Computed values

the reaction Ru(cod)(CO)3(g) + 11 O2(g) → Ru(s) + 8 CO2(g) + 3 CO(g) + 6 H2O(g), cod: 1,5-cyclooctadiene by CCSD(T) with measured sublimation enthalpies -> 298 K reaction enthalpy -47.55 eV